Calculated properties

ordered HfZr0.5Ti0.5N [Amm2, orthorhombic] was studied in r²SCAN+SOC, where its density of states within about 0.4 eV of the Fermi energy equals 0.429 states/eV per atom.
A neutral Ni-on-Pt antisite in Fe3PtPdNi3 [P4mm] (32-atom cell, from the pure elements) was studied in r²SCAN+rVV10, where its E_form equals 0.72 eV.
Within v2-sregTM, a neutral P vacancy (site 2 of 3) in Y8P4Se3 [C2/m] (30-atom cell) is found to have a density of states within about 0.4 eV of the Fermi energy of 0.433 states/eV per atom.
Within DFT (r2SCAN), the (11-20) surface of PdAuNiSn2 [P3m1] (8.7 Å film) is found to have a mean nearest-neighbour distance of 2.603 Å, a vertical distance between the film's topmost and bottommost nuclei of 6.937 Å and a smallest interatomic separation of 2.477 Å.
A 2D sheet of SnPS3 [R-3, rhombohedral] (2 layers thick) was studied in r²SCAN+rVV10, where its electron band mass equals 0.72 m₀.
Within TM, a neutral palladium-on-tin antisite defect (Pd_Sn) (site 2 of 2) in intermetallic TiPd12Sn3 [P4/mmm, tetragonal] (32-atom simulation cell, with respect to the elemental phases) (remark: doubtful: it includes the strain energy of another functional's geometry) is found to have an E_form of 2.30 eV.
Within PBEsol+D3(BJ), substitutional phosphorus on the tellurium site (P_Te) (site 4 of 4) in ordered CdS0.2Te0.8 [Cm, monoclinic] (1-in-12 replacement) is found to have a calculated largest E_g near the Fermi energy of 0.751 eV and a calculated electronic gap between occupied and empty levels of 0.000 eV.
Within DFT (PBEsol), Zr4P3S [R-3m, rhombohedral] is found to have a density of states within about 0.4 eV of the Fermi energy of 0.454 states/eV per atom.
Within DFT (r2SCAN), neutral helium in an interstitial position (He_i) in intermetallic Ta4NbMo3 [Pmmm, orthorhombic] (32-atom host supercell) is found to have a density of states within about 0.4 eV of the Fermi energy of 0.825 states/eV per atom.
A neutral vanadium-on-phosphorus antisite defect in a sheet of VPO5 (28-atom simulation cell, with respect to the elemental phases) was studied in DFT (r2SCAN), where its E_form equals -0.04 eV.
Substitutional nickel on the aluminum site (Ni_Al) (site 1 of 3) in intermetallic Ca2Pt3CuAl4 [C222, orthorhombic] (1-in-12 replacement) was studied in DFT (r2SCAN), where its density of states within about 0.4 eV of the Fermi energy equals 0.466 states/eV per atom.
intermetallic BaMnGa3 [P4/mmm, tetragonal] was studied in GAM, where its calculated electronic gap between occupied and empty levels equals 0.000 eV.
Within PET-MAD-S 1.6 (machine-learned potential), ordered Hf1.5Ti0.5BiP [P3m1, trigonal] is found to have a polycrystalline shear modulus in the Voigt-Reuss-Hill approximation of 66.52 GPa, an E_Hill of 167.4 GPa, a stiffness matrix element C11 of 182.0 GPa, a stiffness matrix element C12 of 72.35 GPa, a stiffness matrix element C13 of 87.30 GPa and a stiffness matrix element C33 of 183.2 GPa.
Within SevenNet-l3i5 (machine-learned potential), neutral hydrogen in an interstitial position (H_i) in strontium magnesium copper silicide SrMgCu2Si2 [P-3m1, trigonal] (24-atom simulation cell, with respect to the elemental phases) is found to have an E_form of -0.41 eV.
Within DFT (PBEsol), the (001) surface plane of clinopyroxene NaFeGe2O6 (film thickness 7.9 Å) (remark: not the ground state) is found to have a surface formation energy of 1.03 J/m2.
The (100) surface plane of cerium sulfide CeS2 [P4/nmm, tetragonal] (film thickness 4.0 Å) was studied in DFT (PBEsol), where its valence band maximum below the vacuum level equals 6.67 eV.
Within r²SCAN+D3(BJ), a neutral ruthenium-site vacancy (V_Ru) (next to 4 Al, 3 Ta and 1 Ti) in intermetallic Ti2TaRu6Al3 [P-3m1, trigonal] (36-atom simulation cell, with respect to the elemental phases) is found to have an E_form of 2.84 eV.
Within DFT (r2SCAN), substitutional tin on the phosphorus site (Sn_P) (site 1 of 4) in ordered In0.75Ga0.25P0.5As0.5 [R3m, rhombohedral] (1-in-12 replacement) is found to have a length of lattice vector a of 4.181 Å, a c-axis lattice parameter of 82.56 Å, a mean dopant-site bond length (CN = 4) of 2.734 Å and a volumetric strain based on volume per atom of 1.377 %.
Within hybrid DFT (HSE06), the (001) surface plane of Ag3TeS3 [P21/m, monoclinic] (film thickness 8.1 Å) (remark: doubtful: it includes the strain energy of another functional's geometry) is found to have a surface formation energy of 0.25 J/m2.
The (100) surface plane of intermetallic NbPd4 [I4/m, tetragonal] (film thickness 6.2 Å) was studied in DFT (PBEsol), where its surface formation energy equals 2.40 J/m2.
Within HSE12s, the (10-11) surface plane of intermetallic TiPt2Al4 [R-3m, rhombohedral] (film thickness 10.9 Å) is found to have a calculated band gap E_g of 0.00 eV.
K2TlCl3 [Immm] was studied in DFT (r2SCAN), where its calculated band gap E_g equals 4.37 eV.
Within DD-RSH-CAM, substitutional iodine on the sulfur site (I_S) (site 2 of 2) in rhombohedral MoS2 (1-in-32 replacement) (remark: doubtful) is found to have a calculated largest E_g near the Fermi energy of 0.673 eV and a calculated electronic gap between occupied and empty levels of 0.673 eV.
Substitutional nitrogen on the oxygen site (N_O) in francium yttrium oxide FrYO2 [P63/mmc, hexagonal] (1-in-16 replacement) was studied in revM06, where its calculated electronic gap between occupied and empty levels equals 3.783 eV, its net spin magnetisation per cell equals 1 μ_B and its maximum site-projected spin moment equals 0.559 μ_B.